Calculated properties

Formula & Space group & Theory & Result \\
\hline
NbRu2Al & Fm-3m & r2SCAN & minimum optical phonon frequency ω_min at the Γ point (imaginary modes negative) 206.5 cm-1 \\
BaPb2Ti3O9 & Cmmm & r2SCAN & hole effective mass (harmonic mean over directions) 0.647 m₀ \\